DFT results

When KCuZnTe₂ (Cm) is calculated with r2SCAN+rVV10, the theoretical direct gap E_g^dir is 1.53 eV. We ran DFT (PBE) on CsSn(CO3)F (P-6m2) and found that its ρ is 4.30 g/cm³, its ΔE vs. competing phases is 36 meV atom⁻¹ and its atomisation energy per atom is 4.91 eV atom⁻¹.